When tetragonal CuPt4Sr2Sb3 (space group P-4m2, #115) is calculated with DFT-r2SCAN, the Sr 4d partial density of states at the Fermi level per eV per Sr atom is 0.32, the Pt 5d partial density of states at the Fermi level per eV per Pt atom is 0.32, the Cu 3d partial density of states at the Fermi level per eV per Cu atom is 0.12, the Sb 5s partial density of states at the Fermi level per eV per Sb atom is 0.036 and the Sb 5p partial density of states at the Fermi level per eV per Sb atom is 0.40.
We ran DFT-r2SCAN on monoclinic Rh2La3Ge4 (space group C2/m, #12) and found that its La 5d partial density of states at the Fermi level per eV per La atom is 0.64, its La 4f partial density of states at the Fermi level per eV per La atom is 0.082, its Rh 4d partial density of states at the Fermi level per eV per Rh atom is 0.51, its Ge 4s partial density of states at the Fermi level per eV per Ge atom is 0.025 and its Ge 4p partial density of states at the Fermi level per eV per Ge atom is 0.44.
When orthorhombic MnLa2Ge4 (space group Amm2, #38) is calculated with DFT-r2SCAN, the La 5d partial density of states at the Fermi level per eV per La atom is 0.38, the La 4f partial density of states at the Fermi level per eV per La atom is 0.080, the Mn 3d partial density of states at the Fermi level per eV per Mn atom is 0.50, the Ge 4s partial density of states at the Fermi level per eV per Ge atom is 0.022 and the Ge 4p partial density of states at the Fermi level per eV per Ge atom is 0.24.
When Mg2In5Bi4 (space group P2/m) is calculated with r2SCAN+rVV10, the In 5s partial density of states at the Fermi level per eV per In atom is 0.10, the In 5p partial density of states at the Fermi level per eV per In atom is 0.25, the Bi 6s partial density of states at the Fermi level per eV per Bi atom is 0.036 and the Bi 6p partial density of states at the Fermi level per eV per Bi atom is 0.50.